Computed values

Compound  Symmetry  Case  Functional  Result
MoSe2: monolayer MoSe2 with 1 F, 2 Mo, 1 O and 2 H added, structure 6dc969  -  -  r2SCAN  energy difference ΔE with respect to the starting configuration -1.25 eV
(101̄0)-oriented BaAlGe surface  No. 187  -  PBE  specific surface energy 0.71 J/m²
(101̄0)-oriented Ba₄RhPt₃ surface  No. 164  -  r2SCAN  work function 1.63 eV
(001)-oriented CsPt₄P surface  No. 123  -  r2SCAN  specific surface energy 0.29 J/m²
(101̄1)-oriented Ba₂CdB₆O₁₂ surface  No. 148  -  r2SCAN+rVV10  specific surface energy 0.72 J/m²
PrPd₂Au₃  No. 44  -  r2SCAN  ΔH_f -0.66 eV/atom
LiLa₂FeO₆  No. 148  -  r2SCAN+U  ΔH_f -2.76 eV/atom
LaRh₃B₂  No. 191  -  r2SCAN+rVV10  mass density 9.60 g/cm³; formation energy with respect to competing phases 9 meV per atom; E_coh 6.44 eV/atom; DOS at the Fermi level 0.48 per eV per atom
Sc₂ZrNbN₄  No. 123  -  r2SCAN  average volume per atom 11.3 Å³/atom
Ir/3-layer ZnS/Si(110) heterostructure  -  -  PBEsol  log10 of the mid-gap state density 12.75 per eV and cm²; separation work 1.26 J/m²
Th₂Ir  No. 191  -  r2SCAN+rVV10  net magnetic moment μ 0.00 μB per atom
Li2TiTeO6  R-3  (0001) surface, another cut  r2SCAN  specific surface energy 0.28 J/m²